amorphous phase of In-Ga-Zn-O with 2:1:2 cation stoichiometry, In atom (bonded to 6 O; 3.73 Å from the defect) at an O vacancy holding one H (charge -1; as H on metal; the missing O was bonded to 1 Ga and 3 Zn; nearest metals Zn at 1.7 Å, Ga at 2.1 Å, Zn at 2.5 Å, Zn at 2.8 Å and In at 2.8 Å) / DFT (r2SCAN) (remark: not checked against measurements; a learned potential made the glass; it may ionize in a larger cell; metals trap two of the electrons, and in HSE06 such forms are almost never as stable as charge +1; without the cell's charged background, about 0.2 eV higher per unit of positive charge; with the core hole its sign may differ) / initial-state chemical shift of the In 1s binding energy from its mean in the defect-free film: -0.28 eV / In 1s binding energy shift in the initial-state approximation, relative to the same atom without the defect: 0.09 eV
monoclinic zirconia, Ni incorporated on the Zr sublattice, charge -1, spin 1/2, about C1 symmetry, nucleus: Ni with 6 O at 1.86 to 2.19 Å, part of the defect and with the most spin / hybrid DFT (HSE06) (remark: transition-metal guests' couplings missed their lab check; much of the isotropic part may be the PAW potential's error; the orbital term is left out, and may be large) / ⁶¹Ni principal hyperfine coupling constant of smallest magnitude: 84.5 MHz / ⁶¹Ni principal hyperfine coupling constant of intermediate magnitude: -95.7 MHz / ⁶¹Ni A-tensor principal value of greatest magnitude: 118 MHz / core-electron contribution to the isotropic hyperfine constant A_iso of nickel-61: 103 MHz
TiO2-terminated tetragonal SrTiO3(001), initially bare, with 5.0 O per nm² each replaced by 2 Br, cell area 1.21 nm² / r²SCAN+rVV10 (remark: a rebuilt layer, which a real surface needn't reach; from a provisional projection) / ⟨ICOHP⟩_Br–Ti for added Br bonded to 2 Sr and 1 Ti: -2.45 eV / mean Br–Ti ICOBI bond order of added Br atoms bonded to 2 Sr and 1 Ti: 0.48 / mean ICOHP of the Br–Sr bonds of added Br with 2 Sr and 1 Ti neighbors: -0.92 eV / mean Br–Sr ICOBI bond order of added Br atoms bonded to 2 Sr and 1 Ti: 0.12
periodic bulk crystal of CuCl (space group F-43m), etch reaction CuCl(s) + NMe3(g) → CuCl(NMe3)(g) / rev-vdW-DF2//r²SCAN+rVV10 (remark: only r2SCAN+rVV10 has a lab check's verdict) / energy change of the overall reaction per etched atom: 0.28 eV
GaMe3 adsorbed on β-Si3N4(0001) with 6.0 Cl and 6.0 NH per nm², coverage 0.67 per nm², intact / RPBE-D3//r²SCAN+rVV10 (remark: not checked against measurements; at best metastable, as a reacted form is lower in r2SCAN+rVV10) / E_ad (negative values indicate attraction to the surface): -0.39 eV
Mo at the Rh(111)/TaN(0001) coincidence interface with N-terminated WC-type TaN, substitution at the most compressed Rh site, coverage one solute per 1.00 nm², 16 and 13 surface cells matched, relative rotation 13.9°, TaN strained 1.5% and 1.5% / DFT (r2SCAN) (remark: not checked against measurements; an idealized interface, with no sites tried inside the TaN) / E_seg vs. substitutional solute in bulk Rh (E_seg < 0: segregation favored): 0.00 eV
one Pb atom on free-standing monolayer 1T-PtS2 with one S vacancy in the upper face / r²SCAN+rVV10 (remark: this method missed its lab check; may not be converged) / transition-state energy for penetration relative to the free atom: -0.80 eV / E_TS for penetration vs. bulk Pb: 2.30 eV / E_TS for penetration vs. adatom on the pristine sheet: 0.82 eV
single O atom adsorbed on Rh(111) with 1.3 preadsorbed hexafluoroacetylacetonate ligands per nm², 1.57 nm² cell, hfac: hexafluoroacetylacetonate / optB88-vdW//rev-vdW-DF2 (remark: the same calculation in rev-vdW-DF2 missed its lab check on clean surfaces; the clean surface's cell may differ in width) / shift in adsorption energy vs. the clean surface (positive if weaker): 0.04 eV
hydroxylated (0001) surface of α-Al2O3 at a bridging OH coverage of 15.3 nm⁻², band of the Si-Cl stretch of Cl bonded to Si (mixed with the motion of the slab's own bonds; one mode per cell) at the reacting site after the step O-H* + SiH2Cl2 → O-SiH2Cl* + HCl, simulation cell of 1.4 nm² / r²SCAN+rVV10 (remark: the product may have lower forms; less sure, as it couples to atoms that were held) / relative weight of the specified vibration in the band: 50 %
the aqueous cleavage of the Si-O bond of Si(OSiH3)3-OSiH3 (a cluster model of SiO2) by HF2⁻ with NH4⁺, 3 further explicit waters, etchant at 1 mol/L, its parts already together, associative path / PBE0-D3(BJ)/SMD//B3LYP-D4 (remark: this method missed its lab check) / ΔG_RC relative to isolated reactants (T = 25 °C): 33.1 kJ/mol / Gibbs free energy of the first transition state (Si-F bond formation) relative to the separated reactants at 25 °C: 62.4 kJ/mol / G(adduct intermediate) − G(separated reactants) at 25 °C: 46.3 kJ/mol / Gibbs free energy of TS2 (Si–O bond cleavage with 2 H transfers) relative to the separated reactants at 25 °C: 60.6 kJ/mol / G_rel of the product complex (25 °C, reference: infinitely separated reactants): 27.2 kJ/mol
gallium zinc oxide (amorphous, 1 Ga per 1 Zn), O atom (of a hydroxyl; neighbours Zn at 1.88 Å (which has 4 O), Zn at 1.98 Å (4 O); H at 0.986 Å; 0.99 Å from the defect) at interstitial H (charge -1; as a hydroxyl; nearest metals Zn at 2.2 Å, Zn at 2.4 Å, Ga at 2.5 Å, Ga at 3.0 Å and Ga at 3.0 Å) / DFT (r2SCAN) (remark: such values missed their lab check; a learned potential made the glass; metals trap two of the electrons; includes a lasting rearrangement of the glass) / ¹⁷O quadrupole coupling constant (C_Q): 6.77 MHz / electric field gradient asymmetry parameter: 0.28
indium zinc oxide (amorphous, 1 In per 2 Zn), O atom (bonded to 2 In and 2 Zn; 3.34 Å from the defect) at an O vacancy (charge 0; the missing O was bonded to 2 In and 1 Zn; nearest metals Zn at 1.6 Å, In at 1.7 Å, In at 1.8 Å, In at 3.3 Å and Zn at 3.6 Å) / HSE06 on r²SCAN geometries (remark: such values missed their lab check; a learned potential made the glass) / ¹⁷O quadrupole coupling constant (C_Q): 1.71 MHz